The (001) surface of orthorhombic K2TiF5 (Pnma, No. 62) (outermost layer K, subsurface 2 F, K and 2 F) was studied in r2SCAN+U, where its displacement of surface potassium atoms away from the middle of the slab equals -0.20 angstrom.
A vacancy on the O sublattice (VO) in hexagonal BaAl(BO3)F2 (P-62c, No. 190) was studied in r2SCAN with HSE06 band edges (remark: further charges may be stable), where its number of unpaired electrons in the +2 charge state equals 0.00, its number of unpaired electrons in the 0 charge state equals 0.00 and its number of unpaired electrons in the -1 charge state equals 1.
Within r2SCAN meta-GGA, a neutral vacancy on the Pt sublattice (VPt) in tetragonal NiPt3 (P4/mmm, No. 123) (Wyck. 1b, frac. coords. 0 0 0.5, Pt-rich environment) is found to have an E_form of 1.10 eV.
Within r2SCAN meta-GGA, Fe hopping between interstitial positions in Sc2O3 (bixbyite, 3+ charge state, unpaired electrons: 5) (remark: this method missed its lab check) is found to have an activation energy for 3D migration of 1.48 eV.
Within r2SCAN with HSE06 band edges, a Sm-for-Ag substitution in AgZnGaS3 (Cm) (remark: further charges may be stable; 4f levels left out) is found to have a transition level (2+/0) above E_v of 1.56 eV and a transition level (2+/0) below E_c of 0.38 eV.
Within HSE06 hybrid DFT, the (211) surface of quadruple perovskite YMn3Al4O12 (outermost layer O, subsurface YAl (out of YMnAl2), O, O and O, from the bulk band edges) is found to have a conduction band minimum below the vacuum level of 2.80 eV.
tetragonal Ni5AlSe2 (I4/mmm, No. 139) was studied in r2SCAN+rVV10, where its layer strain upon isolation from the bulk equals -0.4 %, its bulk interlayer spacing equals 9.15 angstrom and its closest atomic contact between neighboring layers equals 3.68 angstrom.
Within r2SCAN with HSE06 band edges, Mg vacancy in Mg6SnO8 (Fm-3m) (in the growth that favours it most) (remark: The perfect crystal gains by a distortion that a defect or a carrier set off in another calculation, so it is probably unstable at 0 K, and these numbers are for the undistorted form) is found to have a ΔE_f(q = +2) with the Fermi energy at the VBM of 3.55 eV, a ΔE_f(q = -1) with the Fermi energy at the VBM of 4.81 eV and a ΔE_f(q = -2) with the Fermi energy at the VBM of 6.82 eV.